{"compound": "Rb2GaWF6", "space_group": "Fm-3m", "method": "HSE06", "calculated Eg [eV]": 3.44}
{"compound": "MnPO4", "space_group": "P-1", "method": "r2SCAN+U", "elastic tensor component C44 [GPa]": 52.8, "elastic tensor component C55 [GPa]": 33.1, "elastic tensor component C66 [GPa]": 55.7, "elastic tensor component C14 [GPa]": -8.9, "elastic tensor component C15 [GPa]": 4.8, "elastic tensor component C16 [GPa]": -16.1}